P-3m1 CaMg2N2(0001) on P-3m1 MgAl2C2(0001) by r2SCAN+rVV10 -> work of separation 2.13 J/m², shortest interatomic distance across the interface 2.28 Å, dipole potential step across the interface -1.99 eV
rhombohedral InF3(01-12) with a trigonal Sb2Te(0001) overlayer by r2SCAN+rVV10 (remark: this method failed a lab check: work of separation) -> work of separation 0.276 J/m²
P21/m Ta2Se3(10-1) on Fm-3m Li2Te(111) by r2SCAN+rVV10 (remark: this method failed a lab check: work of separation) -> work of separation 0.309 J/m²
Pd(111)/LiF(001) by r2SCAN+rVV10 (remark: this method failed a lab check: a work of adhesion's change between two substrates) -> work of separation 0.490 J/m², work of adhesion (capped at twice the metal surface energy) 0.492 J/m², Young contact angle θY 138 °
orthorhombic GeAsSe(001) with a cubic LiCl(100) overlayer by r2SCAN+rVV10 -> work of separation 0.294 J/m², shortest interatomic distance across the interface 2.96 Å, dipole potential step across the interface 0.0910 eV
orthorhombic ScAlN2(110) [wurtzite (10-10)] with a cubic NaCl(110) overlayer by r2SCAN+rVV10 -> work of separation 0.690 J/m², shortest interatomic distance across the interface 2.39 Å, dipole potential step across the interface -0.907 eV
cubic perovskite SrMnO3(100) with an orthorhombic Bi2GeO5(100) overlayer by r2SCAN+rVV10 -> work of separation 2.47 J/m², shortest interatomic distance across the interface 1.86 Å, dipole potential step across the interface -0.189 eV
rhombohedral Al2O3(0001) with a 4H-CdBr2(0001) [4H polytype] overlayer by r2SCAN+rVV10 -> work of separation 0.325 J/m², shortest interatomic distance across the interface 2.64 Å, dipole potential step across the interface -0.544 eV
Pt(001) on LaGaO3(120) (orthorhombic perovskite structure) by r2SCAN+rVV10 (remark: this method failed a lab check: a work of adhesion's change between two substrates) -> work of separation 1.45 J/m², work of adhesion (capped at twice the metal surface energy) 1.45 J/m², Young contact angle θY 115 °
trigonal BaMg2Bi2(10-11) with a cubic ZnSe(110) overlayer by r2SCAN+rVV10 -> work of separation 0.468 J/m², shortest interatomic distance across the interface 2.60 Å, dipole potential step across the interface 1.01 eV
trigonal CaMg2N2(0001) with a trigonal MgI2(0001) overlayer by r2SCAN+rVV10 -> work of separation 0.240 J/m², shortest interatomic distance across the interface 3.27 Å, dipole potential step across the interface -0.354 eV
orthorhombic PdP2O6(210) with a tetragonal BaTiO3(100) overlayer by r2SCAN+rVV10 -> work of separation 0.759 J/m², shortest interatomic distance across the interface 2.74 Å, dipole potential step across the interface -3.68 eV
orthorhombic Zn2SnO4(001) [spinel (100)] with an orthorhombic CoB(110) overlayer, fit 3 by r2SCAN+rVV10 (remark: this method failed a lab check: work of separation) -> work of separation 2.11 J/m²
orthorhombic Zn2SnO4(001) [spinel (100)] with a cubic perovskite RbCaF3(100) overlayer by r2SCAN+rVV10 -> work of separation 1.35 J/m², shortest interatomic distance across the interface 2.16 Å, dipole potential step across the interface -1.96 eV
tetragonal TlSe(110) with a cubic SrO(100) overlayer by r2SCAN+rVV10 -> work of separation 0.358 J/m², shortest interatomic distance across the interface 2.73 Å, dipole potential step across the interface -0.868 eV
P42/mnm TiO2(110) on F-43m CdS(110) by r2SCAN+rVV10 -> work of separation 0.291 J/m², shortest interatomic distance across the interface 2.48 Å, dipole potential step across the interface -0.605 eV
hexagonal BN(0001) with a cubic TiW(111) [bcc (111)] overlayer by r2SCAN+rVV10 (remark: this method failed a lab check: work of separation) -> work of separation 0.566 J/m²
NaCl-type LiI(100) with a cubic AuZn(110) overlayer by r2SCAN+rVV10 (remark: this method failed a lab check: work of separation) -> work of separation 0.335 J/m²
B1 CdO(100) with an orthorhombic AlInN2(010) [wurtzite (10-10)] overlayer by r2SCAN+rVV10 -> work of separation 1.44 J/m², shortest interatomic distance across the interface 2.20 Å, dipole potential step across the interface 1.10 eV
tetragonal Zr3GeO8(001) with a bixbyite Lu2O3(100) overlayer by r2SCAN+rVV10 -> work of separation 2.05 J/m², shortest interatomic distance across the interface 2.13 Å, dipole potential step across the interface -0.166 eV
F-43m ZnS(110) on Fm-3m BaO(100) by r2SCAN+rVV10 -> work of separation 0.584 J/m², shortest interatomic distance across the interface 1.91 Å, dipole potential step across the interface 1.99 eV
tetragonal AgYTe2(100) with a cubic LiCl(100) overlayer, fit 2 by r2SCAN+rVV10 -> work of separation 0.160 J/m², shortest interatomic distance across the interface 2.67 Å, dipole potential step across the interface -1.06 eV
orthorhombic perovskite SrNbO3(010) with a cubic ScSe(100) overlayer by r2SCAN+rVV10 -> work of separation 1.81 J/m², shortest interatomic distance across the interface 2.17 Å, contact potential difference Φ(ScSe) − Φ(SrNbO3) 0.914 eV
Fm-3m NaF(100) on R-3m KPrO2(10-14) by r2SCAN+rVV10 -> work of separation 0.399 J/m², shortest interatomic distance across the interface 2.48 Å, dipole potential step across the interface -0.0213 eV